{"formula": "4H-SiC", "case": "pair made of fluorine replacing carbon and boron replacing silicon, 4H polytype, charge +2, on the Si site with 4 C at 1.88 to 1.89 Å and the C site with 4 Si at 1.88 to 1.90 Å", "xc": "DFT (r2SCAN)", "remark": "such values missed their lab check", "initial-state C 1s binding-energy shift from the perfect crystal (one atom 2.1 Å from the defect's centre) [eV]": 0.82, "initial-state C 1s binding-energy shift from the perfect crystal (mean over 2 atoms 2.2 Å from the defect's centre) [eV]": 0.88, "initial-state Si 2p binding-energy shift from the perfect crystal (mean over 2 atoms 2.6 Å from the defect's centre) [eV]": 1.83, "initial-state Si 2p binding-energy shift from the perfect crystal (one atom 2.8 Å from the defect's centre) [eV]": 1.72, "initial-state C 1s binding-energy shift from the perfect crystal (one atom 3.1 Å from the defect's centre) [eV]": 1.04, "initial-state C 1s binding-energy shift from the perfect crystal (mean over 2 atoms 3.2 Å from the defect's centre, the lower in value of 2 sorts there) [eV]": 0.95}
{"formula": "cubic diamond (C)", "case": "pair made of interstitial carbon and a substitutional silicon dopant, charge -2", "xc": "DFT (r2SCAN)", "remark": "such values missed their lab check", "initial-state C 1s binding-energy shift from the perfect crystal (one atom 1.0 Å from the defect's centre) [eV]": -4.76, "initial-state C 1s binding-energy shift from the perfect crystal (one atom 1.2 Å from the defect's centre, the lower in value of 2 sorts there) [eV]": -6.78, "initial-state C 1s binding-energy shift from the perfect crystal (one atom 1.2 Å from the defect's centre, the higher in value of 2 sorts there) [eV]": -5.74, "initial-state C 1s binding-energy shift from the perfect crystal (mean over 2 atoms 2.1 Å from the defect's centre) [eV]": -2.02, "initial-state C 1s binding-energy shift from the perfect crystal (mean over 2 atoms 2.2 Å from the defect's centre) [eV]": -2.49, "initial-state C 1s binding-energy shift from the perfect crystal (mean over 2 atoms 2.4 Å from the defect's centre) [eV]": -3.08}